Computed values

[PET-OMat-S (machine-learned potential)] Fe2RhMn3Ni2 [R3m]: volume = 11.5 Å³ per atom
[DFT-PBEsol] AgIn4 [I4_1/a]: volume = 23.9 Å³ per atom
[WC] BeSe [P63/mmc]: volume = 14.5 Å³ per atom
[SevenNet-l3i5 (machine-learned potential)] Mo2Cr2C3 [C2/m], uniaxial strain ∥ [010]: -1.5%: volume = 10.9 Å³ per atom